First-principles data

We ran HSE06 on ordered Cd0.6Zn0.4S0.6Se0.4 (Imm2, #44) and found that its cell length a is 4.077 Å, its unit cell dimension b is 4.096 Å, its unit-cell parameter c is 29.26 Å, its calculated density is 4.907 g/cm3, its mean distance to the closest neighbouring atom is 2.477 Å and its shortest interatomic distance d_min is 2.390 Å.